Simulation summary

compound, case, theory, remark, result
Ni interstitial in a-GeO₂, "q = +2, mean over supercells", r2SCAN+rVV10 on r2SCAN geometries, not checked against measurements; a learned potential made the glass, barrier to migrate 10 Å from its lowest site 1.58 eV
bare In0.5Ga0.5As(110), "surface Ga atom (bonded to 3 As, and to O of the adsorbate; 0.6 Å below the adsorbate-free surface's top heavy atom) beside intact adsorbed HCOOH, coverage 0.69 per nm²", r2SCAN+rVV10, the alloy is an ordered stand-in, bond length Ga-As 2.46 Å; bond length Ga-O (to the adsorbate) 2.07 Å
the reaction Cu(hfac)2* → Cu(hfac)* + hfac* on Al-terminated θ-CuAl2(001) precovered with 10.9 H per nm², "1.83 nm² cell, hfac: hexafluoroacetylacetonate", harmonic transition-state theory on RPBE//rev-vdW-DF2, "the saddle has no imaginary mode on a rigid slab; the surface itself rearranges; the layer rearranges into a higher form than its reference, and a lower one may exist; may be too fast, as any rise to the separated fragments isn't counted", "log10 of the reaction probability per collision from the gas (300 °C, if the layer doesn't block it) -0.4"
oxygen interstitial near the heterointerface of an amorphous SiO₂ film on amorphous InGaZnO₄, "4.7 Å inside amorphous InGaZnO₄ from interface 1, coordinated by 1 In, 1 O and 1 Zn in the +2 charge state and by 1 Ga, 1 In and 1 Zn in the -2 state", hybrid DFT (HSE06), one site in one model; a metastable level; not converged with the cell's size; this method missed its lab check; includes rebonding, vertical level above valence band of amorphous InGaZnO4 (charge -1 to -2) 3.08 eV; relaxation energy after the vertical transition (charge -1 to -2) 1.76 eV; mass-weighted displacement ΔQ between the charge states (-1/-2) 8.0 amu^½ Å